{"compound": "Si(100)-(2×1), with one OH and one H on each dimer, and every OH on the same side of the row", "system": "cell's unreacted O-H bonds (2, held in place) around the step O-H* + Hf(NEtMe)4 → O-Hf(NEtMe)3* + HNEtMe, 1.2 nm² cell", "method": "PBEsol Born charges", "remark": "not checked against measurements; rough, from few k-points", "summed infrared intensity of their stretches (before the step, field normal to the surface) [km/mol]": 35}